First-principles data

formula	system	theory	remark	result
Al(NMe2)3 adsorbed on bare Co(0001)	molecularly adsorbed at 0.68 per nm²	r2SCAN+rVV10	-	shortest bond from adsorbate Al to surface Co 2.58 Å; shortest bond from adsorbate N to surface Co 2.10 Å; largest change in Al-N bond length on adsorption 0.130 Å; largest change in C-N bond length on adsorption 0.025 Å
Al(CH3)Cl2(ads) on CoAl(110) with Al/Co termination	-	rev-vdW-DF2	some starts fell apart, so it may be short-lived	shortest bond from adsorbate Al to surface Co 2.35 Å; shortest bond from adsorbate Al to surface Al 3.11 Å; shortest bond from adsorbate Cl to surface Al 2.55 Å; shortest bond from adsorbate Cl to surface Co 2.37 Å; Al-C bond length within the adsorbate 1.96 Å; C-H bond length within the adsorbate 1.10 Å
AlCl3 on unpassivated CoSi2(111), Si-Co-Si trilayer-terminated	molecularly adsorbed at 0.91 per nm²	r2SCAN+rVV10	-	shortest bond from adsorbate Al to surface Co 2.36 Å; shortest bond from adsorbate Cl to surface Si 2.34 Å; largest change in Al-Cl bond length on adsorption 0.220 Å